Computed values

unimolecular decomposition ReI₂⁻ → I⁻ + ReI in vacuum by ωB97M-V//ωB97X-D3(BJ) (remark: not checked against measurements; a ground state's spin is unsure) -> dissociation energy at 0 K 3.01 eV
GaInO₄Zn (space group P2/m), zinc antisite on the gallium site next to a tungsten dopant on an indium site, chemically ordered cations, lowest-energy relaxed structure in each charge state by HSE06 (remark: the supercell may bias an open shell's anisotropy; its two charges lie on unlike sites or axes; a charge isn't stable at this strain; not checked against measurements) -> ε(+1/0) − E_VBM at ΔV/V = +1.5% (hydrostatic) 3.007 eV, (+1/0) charge transition level above the VBM at +2% biaxial strain in the (001) plane 2.814 eV
β-N₄Si₃ (space group P6₃/m), sulfur dopant on a nitrogen site, charge -2, spin 1/2, on the N site with 3 Si at a mean 1.74 Å, about C1 symmetry, nucleus: S with 2 Si at 2.21 to 2.22 Å, part of the defect, 2.21 Å from the atom with the most spin by PBEsol on HSE06 geometries (remark: this charge is never the stable one; the isotropic part lacks core polarization) -> isotropic hyperfine parameter a for ³³S 3.10 MHz, b(³³S) [A∥ = a + 2b] 13.6 MHz
reaction [Pt(H₂O)₄]²⁺ + C₆H₅N₃ ⇌ [Pt(C₆H₅N₃)(H₂O)₃]²⁺ + H₂O in aqueous solution, ligand, in any protonation state: benzotriazole by r2SCAN-D4/SMD//B3LYP-D4 with 12 explicit outer waters (remark: the same calculation in ωB97M-V/SMD missed its lab check; the method's mean absolute error on like measurements is 1.9 log units) -> log10 of the stability constant at 25 °C 11.8
gaseous SiH3(hfac), name: (hexafluoroacetylacetonato)silane by ωB97M-V//ωB97X-D3(BJ) (remark: not checked against measurements) -> vertical ionization potential 10.45 eV, adiabatic ionization energy (cation is a weakly bound complex of fragments) 9.22 eV, electron affinity at the fixed neutral geometry 1.14 eV, EA (adiabatic) 2.04 eV, anion vertical electron detachment energy (VEDE) 2.81 eV
amorphous In-Ga-Zn oxide (In:Ga:Zn = 2:1:2), O atom (bonded to 2 In and 1 Zn; 3.50 Å from the defect) at an O vacancy (charge 0; the missing O was bonded to 1 In and 3 Zn; nearest metals Zn at 1.5 Å, Zn at 1.6 Å, In at 2.0 Å, Zn at 3.1 Å and Ga at 3.6 Å) by HSE06 on r2SCAN geometries (remark: such values missed their lab check; a learned potential made the glass; the sign means little, as η is near 1) -> electric quadrupole coupling constant C_Q of the O-17 nucleus -6.31 MHz
amorphous Ga-Zn oxide (Ga:Zn = 1:1), Ga atom (bonded to 4 O; 3.76 Å from the defect) at an O vacancy (charge 0; the missing O was bonded to 2 Ga and 1 Zn; nearest metals Ga at 1.4 Å, Zn at 1.8 Å, Ga at 2.1 Å, Ga at 3.3 Å and Zn at 3.3 Å) by r²SCAN (remark: not checked against measurements; a learned potential made the glass; with the core hole its sign may differ) -> initial-state contribution to the Ga 1s binding energy shift from the average over Ga atoms in the defect-free film 0.04 eV, initial-state Ga 1s core-level binding energy shift relative to the same atom in the defect-free structure -0.05 eV
gaseous Hf(SH)2, name: bis(sulfanyl)hafnium by ωB97M-V//ωB97X-D3(BJ) -> Hf 6s weight in the hole orbital created by vertical ionization 49 %, Hf 5d weight in the hole orbital created by vertical ionization 42 %, share of the vertical-ionization hole orbital not accounted for by the isolated atoms' occupied shells 5 %, RMS radius of the vertically ionized orbital 1.8 Å